DFT results

crystal	space group	system	functional	remark	result
pristine (001) facet of monoclinic-phase ZrO₂	-	ordered monolayer of the sulfonic acid C4H10O3S (R-SO3H → RSO3* + H*, R = butyl, H* on a surface anion)	optB88-vdW on rev-vdW-DF2 geometries	not checked against measurements; the surface may rebuild to a lower form; a small difference, which magnifies errors; at one density or more, includes a rearrangement of the surface	differential reaction energy per molecule from 2.48 to 3.73 molecules/nm² (negative = favorable) -3.1 eV
rutile TiO₂	-	iridium substitutional on titanium, charge +2, spin 3/2, about D2h symmetry	HSE06	-	total net spin on iridium atoms 1.59 electrons; total net spin on oxygen atoms 1.42 electrons; total net spin on titanium atoms -0.01 electrons
atomic N adsorbed on fluorinated α-Al2O3(1-102), with 8.2 terminal F and 8.2 bridging F per nm²	-	coverage of 0.82 nm⁻²	rev-vdW-DF2//r2SCAN+rVV10	not checked against measurements; the surface is metastable, as it has a lower form	adsorption energy E_ads (negative = exothermic) -0.08 eV; E_ads (vs. ½ N₂) 5.07 eV
gas-phase dissociative ionization e⁻ + BH(NMe2)2 → BH(NMe2) + NMe2⁺ (rearranged) + 2 e⁻	-	-	B2GP-PLYP-D3(BJ)//ωB97X-D3(BJ)	not checked against measurements	thermodynamic threshold energy at 0 K 10.48 eV
a shorted capacitor of polar (Pca21) Hf0.5Zr0.5O2 (001) between W(110) electrodes	-	8 cation planes thick, ordered alloy, bcc W strained to fit the film, abrupt single-domain model, polarization counted from cubic fluorite, with Hf in place of all the outermost cations at its top interface, polarized toward the top interface	r2SCAN+rVV10	the same calculation in HSE06 missed its lab check	electron SBH at the interface on the tail side of the polarization vector 1.53 eV; n-type SBH (polarization into the interface) 1.99 eV; hole Schottky barrier height with polarization pointing away from the interface 3.09 eV; hole barrier Φ_h at the interface with positive bound polarization charge 2.63 eV
AlSb	-	palladium substitutional on aluminum, best-case growth conditions for incorporation, μ_Pd = -1.36 eV and μ_Al = -0.48 eV with the elemental standard states as zero	r2SCAN+rVV10 with HSE06 band edges	not checked against measurements	formation energy at the VBM for charge state 0 2.65 eV; formation energy at the VBM for charge state -1 3.44 eV; formation energy at the VBM for charge state -2 4.68 eV; formation energy at the VBM for charge state -3 6.41 eV; midgap formation energy 2.56 eV
Mo₂C	Pbcn	ζ-Fe₂N prototype, lattice axes ordered a < c < b, tensile loading along [010], transverse and shear stresses relaxed	r2SCAN	not checked against measurements; approximate; only a few wavevectors were tested	σ_true at first loss of stability (by phonon softening) 31.7 GPa; tensile engineering strain at first instability 11.8 %
ordered Hf₀.₅Zr₀.₅O₂	Pc	gallium substitutional on hafnium adjacent to an oxygen monovacancy, polar orthorhombic phase, Hf and Zr in alternate (001) planes, charge +2, spin 1/2, on the O site with 2 Hf and 1 Zr at a mean 2.11 Å, about C1 symmetry, nucleus: O with 1 Ga at 2.01 Å, 1 Zr at 2.32 Å and 1 Hf at 2.41 Å, with the most spin	r2SCAN on HSE06 geometries	-	eQV_zz/h at the ¹⁷O nucleus -12.1 MHz; atomic spin population (Voronoi partitioning) 0.789 electrons